| Crystal | Case | Functional | Remark | log10 of net reaction events per site per second at 150 °C, disregarding competing reactions | log10 of net reaction events per site per second at 250 °C, disregarding competing reactions | log10 of net reaction events per site per second at 350 °C, disregarding competing reactions |
|---|---|---|---|---|---|---|
| amorphous SiO₂ with 4.1×10¹⁴ OH/cm² | reaction [C4H12NSi]* + Ru(PhEt)(Et-chd) → [C4H12NSi]Ru(PhEt)* + Et-chd (Ru(PhEt)(Et-chd) = (1-ethyl-1,4-cyclohexadiene)(ethylbenzene)ruthenium) at a full inhibitor layer of bis(dimethylamino)dimethylsilane (bound by SiMe2(NMe2)2 + H* → SiC4H12N* + C2H7N; 2.1 per nm²), 1.45 nm² cell, gas at 10 Pa | transition-state theory on optB88-vdW//r²SCAN+rVV10 | not checked against measurements; a spectator ligand has slipped on or left its metal; from a constrained structure, not a true saddle; one patch of a glass that a learned potential made; the separated products may be too high; the slab has a lower form; the true top may be higher; with estimated vibrations | -31.4 | -25.8 | -22.0 |